Computed values

In2TeSe2 in I41md, tetragonal | GGA-PBEsol | magnetic moment: 0.0 μB per atom
KZnSiP2 in C2/m, monoclinic | r²SCAN | magnetic moment: 0.0 μB per atom
MgCd2TeO6 in R3, rhombohedral | r²SCAN | magnetic moment: 0.0 μB per atom
BiN in Fm-3m | r²SCAN | magnetic moment: 0.0 μB per atom
ZrF3 in P4/ncc | r²SCAN | magnetic moment: 0.0 μB per atom
LiI3 in P42/m, tetragonal | r²SCAN | magnetic moment: 0.0 μB per atom
Hf2CAs in P63/mmc, hexagonal | r²SCAN | magnetic moment: 0.0 μB per atom
Ba2SbI in P63/mmc, hexagonal | r²SCAN+rVV10 | magnetic moment: 0.0 μB per atom